Compound	Space group	System	Functional	Remark	Result
InSb	P3m1	Pd substituting for In, 1 in 18	HSE06	doubtful	substitution energy 1.23 eV
Ba2SrFe3O9	P-3m1	-	PBEsol	-	DOS near EF (about ±0.4 eV) 0.245 states/eV per atom; spin polarization near the Fermi level -28.11 %; ω_max(Γ) of the simulation cell 473.3 cm-1; max. atomic spin moment ms 2.763 μB; ΔH_mix relative to BaFeO₃ (Pm3̄m) and SrFeO₃ (Pm3̄m) 4.996 meV per atom
Ni₄Au₂Si₇	-	thin (001)-oriented layer, ~8 Å thick, outermost Ni replaced by Pt	LDA	-	work function 5.32 eV
PoHgSe₂	C2/m	two-dimensional crystal, 2-layer stack	HSE06+D3	-	CBM depth below vacuum 3.95 eV
NiPd₃Ti₄	Cm	-	PBEsol	doubtful: the cell and its end members may not have kept one structure	ΔH_mix relative to NiTi (P21/m) and PdTi (P21/m) 23.77 meV per atom
Zr₄SiC₂P	P6̄m2	(112̄0) facet, 5.0 Å thick layer	PET-OMat-S (machine-learned potential)	-	E_surf 1.93 J m⁻²
Cs₂MgPb	Cmcm	neutral vacancy on the Pb sublattice (V(Pb)), supercell size: 32 atoms, reference: pure elements	MS1	doubtful: it includes the strain energy of another functional's geometry	ΔEf 1.72 eV
TiNbGe	P6̄2m	neutral vacancy on the Ge sublattice (V(Ge)) (6-fold site), supercell of 27 atoms	SOGGA	-	DOS near EF (about ±0.4 eV) 0.603 states/eV per atom